{"compound": "nitrided Si(001)/SiO2 stack", "system": "Si atom (bonded to 1 N at 1.76 Å and 3 Si at 2.35 to 2.52 Å; 1.2 Å into the Si from the interface) in a stack", "method": "r²SCAN ΔSCF on HSE06 geometries", "remark": "atoms' shifts narrowly missed their lab check; one small model of the interface; the frozen core made Si's shifts 12% too large in test molecules", "ΔEB(Si 2p) referenced to the average line position inside the silicon [eV]": 0.82}
{"compound": "SiO2/4H-SiC(11-20) interface", "system": "Si atom (bonded to 3 O at 1.62 to 1.64 Å and 1 C at 1.80 Å; bonded to the added C; 2.7 Å into the amorphous SiO2 from the interface) at interstitial C (charge -1; spin moment 1 μB; 4.5 Å into the amorphous SiO2 from the interface) in a stack", "method": "PBEsol ΔSCF on HSE06 geometries", "remark": "atoms' shifts narrowly missed their lab check; one small model of the interface; the mean of any spin-split line; the frozen core made Si's shifts 12% too large in test molecules; includes this model's interface dipole", "Si 2p CLS vs. the mean BE inside defect-free 4H-SiC [eV]": 0.64}
{"compound": "diamond cubic Si", "system": "nearest-neighbor As_{Si}–As_{Si} pair, charge 0, atom: Si with 3 Si at 2.34 to 2.36 Å and 1 As at 2.40 Å, 2.4 Å from the defect", "method": "PBEsol ΔSCF on r²SCAN geometries", "remark": "such values missed their lab check; one k-point can split like atoms by about 0.3 eV; the frozen core may make Si's shifts 10 to 20% too large", "Si 2p core-level shift (CLS) referenced to the ideal bulk crystal [eV]": 0.21}